Calculated properties

We ran DFT-HSE06 on Zn₂Au₄YMg (R3̄m, rhombohedral) (remark: doubtful: it includes the strain energy of another functional's geometry) and found that its E_f is -0.5 eV atom⁻¹.

When α′-InAg₃ is calculated with BEEF-vdW, the E_f is 0.0 eV atom⁻¹.

When Al₂AgCo (P3̄m1, trigonal) is calculated with DFT-r2SCAN, the E_f is -0.2 eV atom⁻¹.

When silver tricyanomethanide (Ima2, orthorhombic) is calculated with r2SCAN+D3(BJ) (remark: doubtful: it relaxed to a cell whose proportions differ from the given one's by over 8%), the E_f is 0.4 eV atom⁻¹.

We ran DFT (LDA) on MoTa₃ (Pmma, orthorhombic) (remark: doubtful: it includes the strain energy of another functional's geometry) and found that its E_f is -0.1 eV atom⁻¹.

When Ta7Se12 (C2/m) is calculated with PET-OMat-S (machine-learned potential) (remark: doubtful: it includes the strain energy of another functional's geometry), the E_f is -0.8 eV atom⁻¹.

We ran MACE-MPA-0 (machine-learned potential) on Sn₂Sr₃O₇ (Cmcm, orthorhombic) and found that its E_f is -2.5 eV atom⁻¹.

We ran PET-MAD-S 1.6 (machine-learned potential) on In₂PdPtBa (P4/nmm, tetragonal) and found that its E_f is -0.8 eV atom⁻¹.

When Y3InIr4O14 (R-3m) is calculated with DFT-HSE06, the E_f is -1.9 eV atom⁻¹.

We ran r2SCAN+D3(BJ)-ATM on IrMo (P4/mmm, tetragonal) and found that its E_f is -0.3 eV atom⁻¹.

When Hf4AlP (I422) is calculated with DFT-r2SCAN, the E_f is -0.8 eV atom⁻¹.

We ran DFT-r2SCAN on AlGaPd₆Ba₂ (R3̄, rhombohedral) (remark: doubtful: it includes the strain energy of another functional's geometry) and found that its E_f is -0.7 eV atom⁻¹.